| crystal | space group | theory | bulk modulus [GPa] |
|---|---|---|---|
| PdPtZn | #6 | r²SCAN | 195 |